{"compound": "PuIr₃B₂", "space_group": "P6/mmm", "method": "r²SCAN", "elastic shear modulus [GPa]": 145, "elastic modulus [GPa]": 368, "Poisson's coefficient ν": 0.27, "density ρ [g/cm³]": 17.3, "bulk modulus [GPa]": 261, "universal anisotropy index (5G_V/G_R + K_V/K_R − 6)": 0.02}